| Formula | Theory | Decadic logarithm of the forward rate coefficient in s⁻¹ at 200 °C | Decadic logarithm of the forward rate coefficient in s⁻¹ at 300 °C | Decadic logarithm of the forward rate coefficient in s⁻¹ at 400 °C | Base-10 logarithm of the per-site reverse rate constant in s⁻¹ at 300 °C and unit coverages |
|---|---|---|---|---|---|
| the reaction SiH2Cl* → SiHCl* + H* on Co/Si-terminated CoSi2(110) | harmonic transition-state theory on RPBE//rev-vdW-DF2 | 13.0 | 13.1 | 13.1 | 13.0 |